Calculated properties

## BaBiO₂Cl (space group Cmcm, #63), (010) surface plane
r²SCAN+rVV10 results
semilocal electron affinity χ = E_vac − E_C: 2.36 eV
ionisation energy I at the semilocal level: 6.05 eV